Simulation summary

Calculations on neutral Pd on the Se site (Pd_Se) in Pd8Zn2Se [P4/mmm, #123] (pure-element reservoirs, 44-atom supercell) with DFT (PBEsol) yield a defect formation enthalpy ΔHf of 2.6 eV.
Calculations on a neutral Si vacancy (next to 3 Ge and 1 Si) in Sn4GeSi3 [R3m] (32-atom cell) with DFT (PBEsol) yield an avg. 1NN radial relaxation around the defect (+ outward, − inward) of -0.376 Å and a greatest distance moved by any host atom of 0.819 Å.
With EAM (force field), we obtain for the (11-20) TiAuAl surface [P63/mmc, #194] (film 4.4 angstroms in thickness) a γ_surf of 0.9 J m⁻².
Calculations on Mg12RhIn3 [P4/mmm, #123] with PET-OMAD-S (machine-learned potential) yield a Hill shear modulus of 21.79 GPa, an E_VRH of 55.96 GPa, an elastic stiffness coefficient c11 of 68.21 GPa, an elastic stiffness coefficient c12 of 29.92 GPa, an elastic stiffness coefficient c13 of 32.98 GPa and an elastic stiffness coefficient c33 of 60.56 GPa.
Calculations on the (10-10) surface of MoPd5 [P-62m] (16.5 Å film) with r2SCAN meta-GGA yield a density of states within about 0.2 eV of the Fermi energy of 0.957 states/eV per atom.
With BEEF-vdW, we obtain for a neutral vacant Ni site (Va_Ni) (site 3 of 3) in Ru3PtNi3Ge4 [P3m1, #156] (pure-element reservoirs, 33-atom supercell) (remark: doubtful: it includes the strain energy of another functional's geometry) a defect formation enthalpy ΔHf of 0.1 eV.
Calculations on NaSmTe2 [R-3m, #166] with PBEsol+SOC yield a magnetic moment per atom of 1.3 Bohr magnetons per atom.
With HSE06 hybrid DFT, we obtain for the (11-20) surface of MgHg3SeTe3 [R3m] (9.1 Å film) an electron affinity χ of 4.0 eV.
Calculations on RbNa2Ag3P2 [C2/m, #12] with DFT-LDA yield a calculated band gap of 0.6 eV.
Calculations on Pb3ZnSSe3 [Amm2, #38] with PET-OMAD-S (machine-learned potential) yield a bulk modulus B of 38 GPa.
With HSE06 hybrid DFT, we obtain for neutral Al on the Cu site (Al_Cu) in CoCuAl2 [Fm-3m, #225] (32 atoms per supercell) a density of states within about 0.4 eV of the Fermi energy of 0.357 states/eV per atom.
Calculations on neutral interstitial Cr (Cr_i) in Cr [Im-3m, #229] (32 atoms per supercell) with r2SCAN-L yield a density of states within about 0.4 eV of the Fermi energy of 0.820 states/eV per atom.
With r2SCAN meta-GGA, we obtain for Sc substituting for Nb in Nb3Au [Pm-3n] (1 in 24) a substitutional energy of -0.5 eV.
Calculations on ZnAl3 [C2/m, #12] with DFT (PBEsol) yield a density of states within about 0.4 eV of the Fermi energy of 0.376 states/eV per atom.
With DFT (PBEsol), we obtain for Ni replacing Pt (Ni_Pt) (next to 6 Pt and 6 Rh) in Rh2Pt7 [P-31m, #162] (site fraction 1/21) (remark: doubtful: the cells may be in different spin or electronic states, so their differences needn't come from the stated change) a substitutional energy of 0.1 eV.
With HSE06 hybrid DFT, we obtain for the (110) Zr3ZnIn2 surface [P4/mmm, #123] (film 4.4 angstroms in thickness) a workfunction of 3.8 eV.
With HSE06 hybrid DFT, we obtain for the (100) surface of Mg2InBi [Pmmn] (10.5 Å film) (remark: doubtful: the cell's symmetry or starting geometry may have kept it from a lower structure) a density of states within about 0.2 eV of the Fermi energy of 0.356 states/eV per atom.
Calculations on the (100) FeAsO4 surface [Pmn21, #31] (film 8.7 angstroms in thickness) with r2SCAN meta-GGA (remark: not the ground state) yield an ionisation energy of 7.6 eV.
With r2SCAN+SOC, we obtain for neutral Cu on the Zn site (Cu_Zn) (site 1 of 3) in TaCu4Zn5 [P4/mmm, #123] (40 atoms per supercell) a density of states within about 0.4 eV of the Fermi energy of 0.287 states/eV per atom.
With r2SCAN meta-GGA, we obtain for CoPd4 [C2/m, #12] (remark: doubtful: the cells may be in different spin or electronic states, so their differences needn't come from the stated change) a density of states within about 0.4 eV of the Fermi energy of 1.106 states/eV per atom.
With r2SCAN meta-GGA, we obtain for TiNbWAl [P4mm, #99] a cell length a of 3.277 Å, a c-axis length of 6.134 Å, a density of 8.866 g/cm^3, a mean NN distance of 2.757 Å and a minimum distance between any two atoms of 2.736 Å.
Calculations on Ti2GaSi3 [Amm2, #38] with PET-OMAD-S (machine-learned potential) yield an atomic volume of 14 Å^3/atom.
With r2SCAN meta-GGA, we obtain for Zr6RuTe2 [P-62m, #189] a bulk modulus B of 121 GPa.
With r2SCAN+D3(BJ), we obtain for the (11-20) Mg2Cd3S3Te2 surface [R3m, #160] (film 8.5 angstroms in thickness) an ionisation energy of 5.8 eV.
Calculations on Ag substituting for Ge in alpha-cristobalite GeO2 [P41212] (1 in 8) with DFT (PBEsol) yield a calculated maximum gap around the Fermi energy of 1.659 eV and a calculated energy gap between occupied and unoccupied states of 0.000 eV. In experiments on undoped GeO2 (amorphous), the optical gap is 5.63 eV.
Calculations on the (11-20) Co3Cu surface [R-3m, #166] (film 3.7 angstroms in thickness) with r2SCAN meta-GGA yield a workfunction of 4.3 eV.
With r2SCAN meta-GGA, we obtain for Ga replacing Sn (Ga_Sn) (site 2 of 3) in Sn3Ge4Si3 [Imm2, #44] (site fraction 1/9) a calculated maximum gap around the Fermi energy of 0.260 eV and a calculated energy gap between occupied and unoccupied states of 0.000 eV.
With PET-OMAD-S (machine-learned potential), we obtain for Hg3Zn2SeTe4 [Imm2] (remark: without LO-TO splitting) a maximum zone-center phonon frequency (no LO-TO splitting) of 188 cm⁻¹.
Calculations on the (100) Ti3GaN surface [P4/mbm, #127] (film 5.7 angstroms in thickness) with DFT (PBEsol) yield a workfunction of 2.9 eV.
Calculations on Bi replacing P (Bi_P) in ZnSiPAs [I212121, #24] (site fraction 1/8) with r2SCAN+rVV10 yield a calculated maximum gap around the Fermi energy of 1.193 eV and a calculated energy gap between occupied and unoccupied states of 1.193 eV.
With DFT (PBEsol), we obtain for the (110) surface of TiNbMoZn [P4mm] (9.2 Å film) a workfunction of 4.6 eV.
With r2SCAN meta-GGA, we obtain for Ba substituting for Rb in α-RbN3 [I4/mcm] (1 in 8) a cell length a of 6.262 Å, a c-axis length of 7.514 Å, an average nearest-neighbor distance at the 8-coordinate dopant site of 2.905 Å and a per-atom volume change ΔV/V0 of -0.792 %.